Calculated properties

Calculations on NiCo$_{2}$Ti (space group P4/mmm, no. 123) (+0.8% biaxial strain parallel to (100)) with PBEsol yield a total magnetic moment per atom of 0.42 μ_B/atom. Calculations on Co$_{4}$Fe (space group C2/m, no. 12) (uniaxially strained by +3% along [100], zero transverse strain) with PBEsol yield a total magnetic moment per atom of 1.81 μ_B/atom. Experiment gives unstrained Fe0.2Co0.8 (alloy) a saturation moment per atom of 1.95 μB.